{"compound": "SrCdBiH", "space_group": "P4/nmm, #129", "method": "r2SCAN meta-GGA", "E_form [eV atom⁻¹]": -0.6}
{"compound": "K3Mg(CO3)(PO4)", "space_group": "Pmmn, #59", "method": "r2SCAN meta-GGA", "E_form [eV atom⁻¹]": -2.4}
{"compound": "Rb4Ce3US8", "space_group": "R-3m, #166", "method": "r2SCAN+rVV10", "E_form [eV atom⁻¹]": -2.0}
{"compound": "Sc2Ni4ZnGe3", "space_group": "P-4m2, #115", "method": "r2SCAN meta-GGA", "E_form [eV atom⁻¹]": -0.6}
{"compound": "SrNi3Ge2", "space_group": "P63/mmc", "method": "r2SCAN meta-GGA", "E_form [eV atom⁻¹]": -0.5}
{"compound": "BaSr3As3", "space_group": "P2_13, #198", "method": "r2SCAN+rVV10", "E_form [eV atom⁻¹]": -1.3}
{"compound": "La3Mg", "space_group": "I4/mmm, #139", "method": "r2SCAN meta-GGA", "E_form [eV atom⁻¹]": 0.0}
{"compound": "Co2Rh3Ir4", "space_group": "C2/m, #12", "method": "r2SCAN meta-GGA", "E_form [eV atom⁻¹]": 0.0}